First-principles data

According to rev-vdW-DF2, surface-bound W(CH2) on silicon-terminated tetragonal WSi2(112) has a nearest-neighbour W_ads–Si_surf distance of 2.50 Å, a nearest-neighbour distance from adsorbate W to surface W of 3.07 Å, a nearest-neighbour C_ads–Si_surf distance of 1.90 Å, a r(W–C) within the adsorbate of 2.14 Å and a r(C–H) within the adsorbate of 1.10 Å.